Simulation summary

Q: What does r2SCAN meta-GGA give for Zr5Al3C2 (space group P21/m)?
A: The ρ is 5.42 g/cm³, the energy relative to competing phases is 31 meV/atom, the cohesive energy per atom is 6.16 eV per atom and the DOS at E_F is 0.41 per eV per atom.

Q: What does r2SCAN meta-GGA give for HfW2O6 (space group P-31m)?
A: The ρ is 10.29 g/cm³, the energy relative to competing phases is 179 meV/atom, the cohesive energy per atom is 6.86 eV per atom and the DOS at E_F is 0.29 per eV per atom.

Task: estimate the r2SCAN meta-GGA result for MoB2O6 (space group P1).
Answer: ρ 3.20 g/cm³ and cohesive energy per atom 6.19 eV per atom

Task: estimate the r2SCAN+rVV10 result for Mn5AgAs2 (space group Amm2).
Answer: ρ 6.89 g/cm³, energy relative to competing phases 78 meV/atom, cohesive energy per atom 3.54 eV per atom and DOS at E_F 0.35 per eV per atom

Task: estimate the r2SCAN meta-GGA result for kagome iron germanide.
Answer: ρ 7.27 g/cm³, energy relative to competing phases 58 meV/atom, cohesive energy per atom 4.26 eV per atom and DOS at E_F 0.64 per eV per atom

Q: What does r2SCAN meta-GGA give for Nb5Ru4B (space group P-1)?
A: The ρ is 9.80 g/cm³, the energy relative to competing phases is 43 meV/atom, the cohesive energy per atom is 6.73 eV per atom and the DOS at E_F is 0.68 per eV per atom.

Task: estimate the r2SCAN meta-GGA result for SrMg2O3 (space group Cmcm).
Answer: ρ 4.03 g/cm³, energy relative to competing phases 294 meV/atom and cohesive energy per atom 4.97 eV per atom

Q: What does r2SCAN meta-GGA give for FeAgAl2 (space group P4/mmm)?
A: The ρ is 6.52 g/cm³, the energy relative to competing phases is 38 meV/atom, the cohesive energy per atom is 3.83 eV per atom and the DOS at E_F is 0.29 per eV per atom.

Task: estimate the r2SCAN meta-GGA result for Hf3O5 (space group P21).
Answer: ρ 10.56 g/cm³, energy relative to competing phases 51 meV/atom and cohesive energy per atom 7.68 eV per atom

Task: estimate the r2SCAN+rVV10 result for HfSn3O5 (space group Pcca).
Answer: ρ 7.52 g/cm³, energy relative to competing phases 72 meV/atom and cohesive energy per atom 5.67 eV per atom

Task: estimate the r2SCAN meta-GGA result for BaSrGa2Se5 (space group Pbca).
Answer: ρ 4.99 g/cm³, energy relative to competing phases 25 meV/atom and cohesive energy per atom 3.96 eV per atom

Task: estimate the r2SCAN meta-GGA result for InTi3N5 (space group P4/nmm).
Answer: ρ 4.55 g/cm³, energy relative to competing phases 95 meV/atom, cohesive energy per atom 5.74 eV per atom and DOS at E_F 0.33 per eV per atom

Q: What does r2SCAN meta-GGA give for Mg3MoN4 (space group P-1)?
A: The ρ is 4.57 g/cm³ and the cohesive energy per atom is 4.64 eV per atom.

Task: estimate the r2SCAN+U result for ZrTiVO6 (space group P21/c).
Answer: ρ 4.61 g/cm³ and energy relative to competing phases 22 meV/atom

Task: estimate the r2SCAN meta-GGA result for Ca2SnSiTe6 (space group P-1).
Answer: ρ 4.82 g/cm³, energy relative to competing phases 54 meV/atom, cohesive energy per atom 3.38 eV per atom and DOS at E_F 0.14 per eV per atom

Task: estimate the r2SCAN+rVV10 result for KAu2As (space group I-42d).
Answer: ρ 6.81 g/cm³, energy relative to competing phases 120 meV/atom and cohesive energy per atom 3.15 eV per atom